We ran HSE06 ΔSCF on r2SCAN geometries on Hf on Al's site next to Mg on Al's site in α-Al2O3 (space group R-3c) (charge 0, atom: Hf with 6 O at 1.95 to 2.15 Å, part of the defect) (remark: such values missed their lab check, which had only other elements; the frozen core may make Hf's shifts 10 to 20% too large) and found that its core-level Hf 4f binding-energy shift (relative to Hf on Al's site at charge +1) is -0.52 eV.
We ran HSE06 ΔSCF on a Hf atom (bonded to 6 O at 2.07 to 2.37 Å; 2.0 Å from the defect's centre; 4.2 Å into the monoclinic HfO2 from the interface) at an O vacancy (charge -2; 5.9 Å into the monoclinic HfO2 from the interface) in a stack of HfO₂ (monoclinic, (001) orientation) on SiO₂ (amorphous) (remark: atoms' shifts narrowly missed their lab check; one small model of the interface; the frozen core made Hf's shifts 21% too large in test molecules) and found that its core-level Hf 4f binding-energy shift (relative to the mean line inside the monoclinic HfO2 without the defect) is -2.35 eV.
When a Hf atom (bonded to 6 O at 1.96 to 2.61 Å; 2.8 Å from the defect's centre; 2.8 Å into the monoclinic HfO2(010) from the electrode's outer plane) at an O vacancy (3.9 Å into the monoclinic HfO2(010) from the electrode's outer plane) in a stack of W(110)/m-HfO₂(010)/W(110) MIM structure with 5.6 added oxygen atoms per nm² is calculated with LAK ΔSCF on r2SCAN geometries (remark: atoms' shifts narrowly missed their lab check; one small model of the interface; includes a wider rearrangement of the stack; a final state screened by an electron from the metal, up to 1 eV under the poorly screened one; the shift's zero is unsure by a few tenths of an eV; the frozen core made Hf's shifts 21% too large in test molecules), the core-level Hf 4f binding-energy shift (relative to the mean line 3 to 5.5 Å from the metal in the monoclinic HfO2(010) without the defect) is -0.98 eV.
When a Hf atom (bonded to 1 H at 1.98 Å and 6 O at 2.03 to 2.30 Å; bonded to the added H; 5.7 Å into the amorphous HfO2 from the other interface) at interstitial H (charge -1; 4.2 Å into the amorphous HfO2 from the interface) in a stack of a-HfO₂ on a-Al₂O₃ is calculated with HSE06 ΔSCF (remark: atoms' shifts narrowly missed their lab check; one small model of the interface; includes a wider rearrangement of the stack; the frozen core made Hf's shifts 21% too large in test molecules), the core-level Hf 4f binding-energy shift (relative to the mean line inside the amorphous HfO2 without the defect) is -0.57 eV.
We ran PBEsol ΔSCF on HSE06 geometries on a Hf atom (bonded to 1 H at 1.80 Å and 5 O at 2.04 to 2.27 Å; bonded to the added H; 1.0 Å into the amorphous Hf0.5Zr0.5O2 from the interface) at interstitial H (charge -1; 0.5 Å into the amorphous SiO2 from the interface) in a stack of a-Hf₀.₅Zr₀.₅O₂ on a-SiO₂ (remark: atoms' shifts narrowly missed their lab check; one small model of the interface; includes a wider rearrangement of the stack; the frozen core made Hf's shifts 21% too large in test molecules) and found that its core-level Hf 4f binding-energy shift (relative to the mean line inside the amorphous Hf0.5Zr0.5O2 without the defect) is -0.21 eV, its initial-state part of the Hf 4f shift (relative to the mean line inside the amorphous Hf0.5Zr0.5O2 without the defect) is -0.34 eV and its final-state (screening) part of the Hf 4f shift (relative to the mean line inside the amorphous Hf0.5Zr0.5O2 without the defect) is 0.13 eV.
We ran r2SCAN ΔSCF on Mg_{Zr}–Hf_{Zr} in monoclinic ZrO₂ (space group P2₁/c) (charge -2, atom: Hf with 7 O at 2.08 to 2.27 Å, part of the defect) (remark: such values missed their lab check, which had only other elements; the frozen core may make Hf's shifts 10 to 20% too large) and found that its core-level Hf 4f binding-energy shift (relative to Hf on Zr's site at charge 0) is -0.37 eV, its initial-state part of the Hf 4f shift (relative to Hf on Zr's site at charge 0) is -0.36 eV and its final-state (screening) part of the Hf 4f shift (relative to Hf on Zr's site at charge 0) is -0.01 eV.
When Mg_{Al}–Hf_{Al} in wurtzite AlN (space group P6₃mc) (charge 0, atom: Hf with 5 N at 1.98 to 2.92 Å, part of the defect) is calculated with PBEsol ΔSCF on r2SCAN geometries (remark: such values missed their lab check, which had only other elements; the frozen core may make Hf's shifts 10 to 20% too large), the core-level Hf 4f binding-energy shift (relative to Hf on Al's site at charge +1) is -0.64 eV.
When Si_{Al}–Hf_{Al} in rhombohedral perovskite LaAlO₃ (charge +2, atom: Hf with 6 O at 2.01 to 2.06 Å, part of the defect) is calculated with PBEsol ΔSCF on r2SCAN geometries (remark: such values missed their lab check, which had only other elements; the frozen core may make Hf's shifts 10 to 20% too large), the core-level Hf 4f binding-energy shift (relative to Hf on Al's site at charge +1) is 0.20 eV.
When a Hf atom (bonded to 6 O at 2.01 to 2.31 Å and 2 F at 2.24 to 2.52 Å; bonded to the added F; 0.2 Å into the amorphous HfO2 from the interface) at an O vacancy with added 2 F (charge 0; 1.4 Å into the amorphous HfO2 from the interface) in a stack of a-HfO₂ on a-InGa₃Zn₂O₈ is calculated with PBEsol ΔSCF on HSE06 geometries (remark: atoms' shifts narrowly missed their lab check; one small model of the interface; includes a wider rearrangement of the stack; the frozen core made Hf's shifts 21% too large in test molecules), the core-level Hf 4f binding-energy shift (relative to the same atom without the defect) is 0.27 eV, the initial-state part of the Hf 4f shift (relative to the same atom without the defect) is 0.25 eV and the final-state (screening) part of the Hf 4f shift (relative to the same atom without the defect) is 0.02 eV.
When Sc_{Hf}–F_{O} in monoclinic HfO₂ (charge 0, on the O site with 3 Hf at 2.04 to 2.14 Å, atom: Hf with 6 O at 2.03 to 2.22 Å and 1 F at 2.13 Å, 2.1 Å from the defect) is calculated with HSE06 ΔSCF on r2SCAN geometries (remark: such values missed their lab check, which had only other elements; the frozen core may make Hf's shifts 10 to 20% too large), the core-level Hf 4f binding-energy shift (relative to the perfect crystal) is 0.30 eV.
When a Pt_{Hf} center in HfZrO₄ (space group Pc) (polar orthorhombic phase, Hf and Zr in alternate (001) planes, charge -4, atom: Hf with 7 O at 2.10 to 2.38 Å and 1 Pt at 2.61 Å, 2.6 Å from the defect) is calculated with r2SCAN ΔSCF (remark: such values missed their lab check, which had only other elements; the frozen core may make Hf's shifts 10 to 20% too large), the core-level Hf 4f binding-energy shift (relative to the perfect crystal) is -0.87 eV, the initial-state part of the Hf 4f shift (relative to the perfect crystal) is -0.64 eV and the final-state (screening) part of the Hf 4f shift (relative to the perfect crystal) is -0.23 eV.
When a Hf atom (bonded to 1 N at 2.03 Å and 5 O at 2.11 to 2.21 Å; bonded to the added N; 3.2 Å into the monoclinic HfO2(010) from the electrode's outer plane) at N on O's site (4.5 Å into the monoclinic HfO2(010) from the electrode's outer plane) in a stack of Mo(110)/m-HfO₂(010)/Mo(110) MIM structure with 5.6 added oxygen atoms per nm² is calculated with PBEsol ΔSCF on r2SCAN geometries (remark: atoms' shifts narrowly missed their lab check; one small model of the interface; without the defect, a final state screened by an electron from the metal, up to 1 eV under the poorly screened one; the frozen core made Hf's shifts 21% too large in test molecules), the core-level Hf 4f binding-energy shift (relative to the same atom without the defect) is -0.47 eV, the initial-state part of the Hf 4f shift (relative to the same atom without the defect) is -0.61 eV and the final-state (screening) part of the Hf 4f shift (relative to the same atom without the defect) is 0.14 eV.